Simulation summary

Compound; Case; Theory; Remark; Result
O-deficient site (V_O) with added N close to the a-HfO₂/a-SiO₂ interface; 1.2 Å into the amorphous HfO2 from interface 1; HSE06 hybrid DFT; one site in one model; "net spin polarization N↑ − N↓ in charge state +3 2 μ_B; nearest-neighbor distance of the N atom, to O, charge state +3 1.212 Å; IAO partial charge on N (charge state +3) -0.17 e; peak single-atom spin from Hirshfeld population analysis, on N, in the +3 charge state 0.97 μ_B"
N_O+H near the a-SiO₂/a-InGaZnO₄ interface (model 2); 3.5 Å into the amorphous InGaZnO4 from interface 2; HSE06 hybrid DFT; "one site in one model; the passivant doesn't stay bonded at the defect"; net spin polarization N↑ − N↓ in charge state +2 0.00 μ_B
near-interface Si vacancy in Si₂N₂O/Si(001); 0.9 Å into the Si from interface 2, at a site bonded to 1 N + 1 O + 2 Si; HSE06 hybrid DFT; one site in one model; "net spin polarization N↑ − N↓ in charge state +1 1 μ_B; shortest O–Si separation across the vacancy, charge state +1 1.70 Å; peak single-atom spin from Hirshfeld population analysis, on Si, in the +1 charge state 0.52 μ_B"
Nb substituting for Sn in free-standing monolayer 1T-SnS₂; -; HSE06 hybrid DFT; such sites, shapes and spins missed their lab check; "M_tot (spin only, q = -1) 2 μ_B; shortest Nb–S bond length, charge state -1 2.52 Å; net Bader charge of Nb in the -1 charge state 1.84 e"
Si on N's site with added H near the interface of Si3N4 on the polar faces of GaN; 3.9 Å into the GaN from interface 1, the Ga face, (0001), of GaN against Si3N4; HSE06 hybrid DFT; "one site in one model; its depth differs with its charge"; net spin polarization N↑ − N↓ in charge state 0 0.00 μ_B
near-interface Si vacancy in SiO₂/Si(111); 8.0 Å into the Si from interface 1, at a site bonded to 4 Si; HSE06 hybrid DFT; one site in one model; "net spin polarization N↑ − N↓ in charge state +1 1 μ_B; shortest Si-Si distance across the vacancy in charge state +1 2.92 Å; peak single-atom spin from Hirshfeld population analysis, on Si, in the +1 charge state 0.45 μ_B"
V_Al near the Si₃N₄/Al₀.₂₅Ga₀.₇₅N interface on the polar faces of Al₀.₂₅Ga₀.₇₅N; 5.8 Å into the Al0.25Ga0.75N from interface 1, the metal face, (0001), of Al0.25Ga0.75N against Si3N4, at a site bonded to 4 N; HSE06 hybrid DFT; one site in one model; "net spin polarization N↑ − N↓ in charge state -2 1 μ_B; shortest N-N distance across the vacancy in charge state -2 3.50 Å; peak single-atom spin from Hirshfeld population analysis, on N, in the -2 charge state 0.75 μ_B"
interstitial H near the interface of SiO2 on Si0.5Ge0.5(001) strained to Si; 0.9 Å into the amorphous SiO2 from interface 2, bonded to 1 O at charge +1, bonded to 1 Si at charge -1; HSE06 hybrid DFT; "one site in one model; its rebonding leaves an atom further out short of a bond"; "net spin polarization N↑ − N↓ in charge state 0 1 μ_B; nearest-neighbor distance of the H atom, to Si, charge state 0 1.476 Å; IAO partial charge on H (charge state 0) -0.19 e; peak single-atom spin from Hirshfeld population analysis, on Si, in the 0 charge state 0.45 μ_B"
interstitial C near the interface of SiO2 on the polar faces of 4H-SiC (model 3); 0.9 Å into the amorphous SiO2 from interface 1, the Si face, (0001), of 4H-SiC against SiO2, bonded to 1 C + 1 H at charge +2, bonded to 1 C + 1 H + 1 Si at charge -2; HSE06 hybrid DFT; "one site in one model; the defect moves or rebonds away from this site"; "net spin polarization N↑ − N↓ in charge state +1 1 μ_B; nearest-neighbor distance of the C atom, to H, charge state +1 1.082 Å; IAO partial charge on C (charge state +1) -0.42 e; peak single-atom spin from Hirshfeld population analysis, on C, in the +1 charge state 0.66 μ_B"
interstitial Ga near the interface of amorphous Al2O3 on amorphous InGaZn4O7; 4.7 Å into the amorphous Al2O3 from interface 1, bonded to 5 O at charge +3, bonded to 1 Al + 2 O at charge +1; HSE06 hybrid DFT; one site in one model; "net spin polarization N↑ − N↓ in charge state +2 1 μ_B; nearest-neighbor distance of the Ga atom, to O, charge state +2 1.873 Å; IAO partial charge on Ga (charge state +2) 0.84 e; peak single-atom spin from Hirshfeld population analysis, on Ga, in the +2 charge state 0.48 μ_B"
O-vacancy defect near the HfO₂(100) (orthorhombic)/Al₂O₃ (amorphous) interface; 4.6 Å into the orthorhombic HfO2 from interface 2, at a site bonded to 3 Hf; HSE06 hybrid DFT; one site in one model; "net spin polarization N↑ − N↓ in charge state +1 1 μ_B; shortest Hf-Hf distance across the vacancy in charge state +1 3.62 Å; peak single-atom spin from Hirshfeld population analysis, on Hf, in the +1 charge state 0.28 μ_B"
O vacancy with 2 added H atoms near the amorphous Al₂O₃/amorphous SiO₂ interface; 5.2 Å into the amorphous Al2O3 from interface 1; HSE06 hybrid DFT; one site in one model; net spin polarization N↑ − N↓ in charge state +2 0.00 μ_B
V_Ga + H near the interface of Al₀.₂₅Ga₀.₇₅N strained to the in-plane lattice of GaN(0001); 4.2 Å into the Al0.25Ga0.75N from interface 1, the Ga face, (0001), of GaN against Al0.25Ga0.75N; HSE06 hybrid DFT; one site in one model; "net spin polarization N↑ − N↓ in charge state 0 2 μ_B; nearest-neighbor distance of the H atom, to N, charge state 0 1.024 Å; IAO partial charge on H (charge state 0) 0.31 e; peak single-atom spin from Hirshfeld population analysis, on N, in the 0 charge state 0.72 μ_B"
interstitial H near the interface of Si3N4 on Si(111); 0.8 Å into the amorphous Si3N4 from interface 2, bonded to 1 N at charge +1, bonded to 1 Si at charge -1; HSE06 hybrid DFT; one site in one model; "net spin polarization N↑ − N↓ in charge state +1 0.00 μ_B; nearest-neighbor distance of the H atom, to N, charge state +1 1.028 Å; IAO partial charge on H (charge state +1) 0.33 e"
a Ga dangling bond (backed by three N) with added O near the interface of SiO2 on the polar faces of GaN; 0.7 Å into the GaN from interface 1, the Ga face, (0001), of GaN against SiO2; HSE06 hybrid DFT; "one site in one model; the passivant also bonds to other atoms"; "net spin polarization N↑ − N↓ in charge state 0 1 μ_B; nearest-neighbor distance of the O atom, to Ga, charge state 0 1.984 Å; IAO partial charge on O (charge state 0) -0.41 e; peak single-atom spin from Hirshfeld population analysis, on O, in the 0 charge state 0.80 μ_B"
one Si guest atom on suspended monolayer graphene with a six-vacancy pore (one ring); at the transition state for passing through; RPBE-D3(0) on r²SCAN+rVV10 geometries; "the top is no saddle, but the path's highest minimum; the spin state depends on the k-mesh"; "net spin magnetic moment μs 0.00 μ_B; largest absolute site moment pointing against the main moment, in its PAW sphere 0.52 μ_B; μ_max (PAW sphere) 0.53 μ_B"